formula & space group & functional & remark & ΔE_mix vs. Imma Ca3GeO and Imma Mg3GeO [meV/atom] \\
\hline
orthorhombic Mg5CaGe2O2 & Imm2 & MACE-MPA-0 (machine-learned potential) & doubtful & 24.24 \\